Calculated properties

With TM, we obtain for Hf3In4 (space group P4/mbm) a D(E) averaged from about 0.4 eV below to about 0.4 eV above EF of 0.678 states/eV per atom. Calculations on S substituting for N (next to 1 Hf and 5 Zr) in HfZr3N2 (space group Amm2) (1 in 8) with HSE03 yield a D(E) averaged from about 0.4 eV below to about 0.4 eV above EF of 0.366 states/eV per atom. With hybrid DFT (HSE06), we obtain for a neutral silver vacancy defect (Vac_{Ag}) in ordered Ba0.5Sr0.5AgZn (space group P-3m1) (24-atom host supercell) a D(E) averaged from about 0.4 eV below to about 0.4 eV above EF of 0.580 states/eV per atom. Calculations on neutral carbon in an interstitial position (C_{i}) in GaY6As2Se3 (space group C2/m) (36-atom host supercell) with hybrid DFT (HSE06) yield a D(E) averaged from about 0.4 eV below to about 0.4 eV above EF of 0.205 states/eV per atom. Calculations on a neutral sulfur vacancy defect (Vac_{S}) in PdPS (palladium phosphide sulfide) (space group P213) (24-atom host supercell) with HISS yield a D(E) averaged from about 0.4 eV below to about 0.4 eV above EF of 0.347 states/eV per atom. With DFT-PBEsol, we obtain for a neutral ruthenium vacancy defect (Vac_{Ru}) in RuIr2Co intermetallic (space group I-4m2) (32-atom host supercell) a D(E) averaged from about 0.4 eV below to about 0.4 eV above EF of 1.214 states/eV per atom, a spin polarization near the Fermi level of -0.30 %, a net spin magnetization integrated over the cell of 1.912 μB and a maximum atom-resolved spin moment of 0.639 μB. With TASK, we obtain for a bismuth-on-tin substitution (Bi_{Sn}) in UAu2Sn intermetallic (space group R-3m) (1-in-8 replacement) a D(E) averaged from about 0.4 eV below to about 0.4 eV above EF of 0.742 states/eV per atom, a net spin magnetization integrated over the cell of 0.000 μB and a maximum atom-resolved spin moment of 2.616 μB. Calculations on infinite-layer CuSrO2 (space group P4/mmm) with PBEsol+U yield a D(E) averaged from about 0.4 eV below to about 0.4 eV above EF of 0.206 states/eV per atom.